Computed values

According to HSE12s, the (100) surface of CsK2Au2 (Cmc21) (7.7 Å film) (remark: doubtful: it includes the strain energy of another functional's geometry) has a surface energy γ of 0.14 J/m².